Calculated properties

r²SCAN + spin-orbit coupling run on monoclinic C₆H₆N₄S₂ (P2₁/c, #14) finished: valence-band spin splitting = 0.00 meV, k-linear spin-splitting coefficient of the valence band = 0.00 eV Å, conduction-band spin splitting = 0.00 meV, conduction-band spin-splitting coefficient α = 0.00 eV Å
DFT-r2SCAN run on rhombohedral FrAmO₂(NO₃)₃ (R3̄c, #167) finished: energy above the convex hull = 0.0 meV per atom, volumetric mass density = 4.21 g/cm3, E_form (SOC) = -1.083 eV per atom
DFT-r2SCAN run on monoclinic Au₃SiP₇ (P2₁/m, #11) finished: average volume per atom = 18.2 Å^3/atom
DFT-r2SCAN run on Ca2YTaN4 (P2/m) finished: me*[010] = 0.19 m₀, me* along [101] = 0.24 m₀, electron effective mass at 2° from [101̄] = 1.5 m₀